With r²SCAN, we obtain for ordered K2S0.5Se0.5 in R-3m, No. 166 (remark: doubtful) a direction-averaged hole mass m_h (harmonic mean) of 3.313 m₀.

With HSE06, we obtain for MoNb2TaP4 in Pmm2, No. 25 a theoretical band gap E_g of 0.00 eV.

With PBEsol, we obtain for Ca3In2Al in P4/mmm a K_0 of 39 GPa.

With PET-MAD-S 1.6 (machine-learned potential), we obtain for HgSiF6 in R-3 (on the lattice of HgGeF6) a softest optical mode frequency at q = 0 (negative if unstable) of 89.03 1/cm.

Calculations on VMn2O4 in C2/m, No. 12 with r²SCAN (remark: not the ground state) yield a polycrystalline transverse sound velocity of 2.878 km/s and a Debye temperature Θ_D from the average sound velocity of 423.0 K.

Calculations on RhRu in Pmma, No. 51 with r²SCAN yield a λ_e-ph of 0.551 and a mean free path of electrons at 300 K of 5.408 nm.

Calculations on NiCu2SiO4 in P2/m, No. 10 (uniaxial [001] strain of -0.8%) with AM05+U yield a max. atomic spin moment m_s of 1.741 μ_B, a strain energy of 0.500 meV/atom and a stress along the uniaxial loading direction (positive for tension) of -1.833 GPa.

Calculations on MgAu2S4 in I41/a with PBEsol (remark: doubtful) yield an average electronic part of the relative permittivity of 12.82 and an isotropically averaged refractive index n(λ → ∞) of 3.581.

With HSE06, we obtain for Al5TaTi2 in Pmmm, No. 47 a K_0 of 129 GPa.

With PET-MAD-S 1.6 (machine-learned potential), we obtain for YLiSeTe in R3m, No. 160 a mean atomic volume of 25.8 Å³/atom.

With r²SCAN, we obtain for ordered Mg0.5Hg0.5Se0.75Te0.25 in P3m1, No. 156 ((0001) biaxial strain, ε = -1%) a strain energy of 1.452 meV/atom and an average in-plane normal stress (+ tensile, − compressive) of -0.791 GPa.

With PET-OMAD-S (machine-learned potential), we obtain for Cs3TaO2S2 in Imm2 (at 2 GPa) a mean atomic volume of 29.4 Å³/atom.